Calculated properties

[PBE] Hf2NbMoN4 (space group P3m1), +0.8% biaxial strain in the (0001) plane: density of states within about 0.2 eV of the Fermi level = 0.509 states/eV per atom, energy relative to the unstrained cell = 2.091 meV/atom, mean in-plane stress, positive in tension = 3.443 GPa
[PBEsol] titanium dioxide (space group Fd-3m, no. 227): formation energy = -2.99 eV per atom; vs observed: TiO2 (phase not stated): formation enthalpy = -938.7 kJ/mol (298 K)
[PET-OMAD-S (machine-learned potential)] Mg2AsI (space group R3m, no. 160) (remark: without LO-TO splitting): highest zone-center phonon = 341 cm⁻¹
[LDA] tungsten ditelluride, ultrathin sheet: electron effective mass = 0.31 electron masses
[r²SCAN] Ni2GeO4F2 (space group Pnma, no. 62): magnetic moment = 0.22 μB per atom
[r²SCAN] wurtzite SnC (space group P63mc): theoretical band gap = 1.16 eV
[r²SCAN] La2BiAlO6 (space group P-6m2), on the lattice of La2YAlO6: theoretical band gap = 2.53 eV
[rSCAN] Ag5CuSn2 (space group Pmm2, no. 25): density of states within about 0.2 eV of the Fermi level = 0.272 states/eV per atom